Simulation summary

| compound | symmetry | method | result |
|---|---|---|---|
| K2LiCrBr6 (potassium lithium chromium bromide) | P-3m1 | r2SCAN+U+rVV10 | separation of the two highest valence bands in the VBM spin channel 0.14 eV |
| CsCeGeSe4 | P21 | r2SCAN+rVV10 | separation of the two highest valence bands in the VBM spin channel 0.00 eV; absolute energy difference between the majority- and minority-spin VBMs 1.01 eV |
| K4(O2)Br3 | C2/c | r2SCAN+rVV10 | separation of the two highest valence bands in the VBM spin channel 0.00 eV; absolute energy difference between the majority- and minority-spin VBMs 0.45 eV |
| CaPd3F9 (calcium palladium fluoride) | Cc | r2SCAN | separation of the two highest valence bands in the VBM spin channel 0.06 eV |
| Rb4TlZn3F12 (rubidium thallium zinc fluoride) | Im-3m | r2SCAN | separation of the two highest valence bands in the VBM spin channel 1.69 eV |
| Ca3ZnMnO6 (calcium zinc manganese oxide) | R-3c | r2SCAN+U | separation of the two highest valence bands in the VBM spin channel 0.00 eV |
| Li2MnSiO4 | Pc | r2SCAN+U | separation of the two highest valence bands in the VBM spin channel 0.00 eV |
| K2ReBr4F2 | C2/m | r2SCAN+rVV10 | separation of the two highest valence bands in the VBM spin channel 0.06 eV |